DFT results

r2SCAN run on tetragonal Ni7Fe5 [P4/mmm], (113) surface (remark: on (113), next to Fe and Ni) finished: CH4 dissociated-state energy with the fragments next to each other (r2SCAN meta-GGA) = -0.21 eV
r2SCAN run on tetragonal Sn2InAgBa [I-4m2], (103) surface (remark: on the In side of (103), next to Ba and Sn) finished: CH4 dissociated-state energy with the fragments next to each other (r2SCAN meta-GGA) = 1.42 eV
r2SCAN run on orthorhombic Re3B [Cmcm], (010) surface (remark: on (010), nearest to Re) finished: CH4 dissociated-state energy with the fragments next to each other (r2SCAN meta-GGA) = 0.25 eV
r2SCAN run on cubic La3PbI3 [I4132], (100) surface (remark: on (100), next to La) finished: CH4 dissociated-state energy with the fragments next to each other (r2SCAN meta-GGA) = 0.10 eV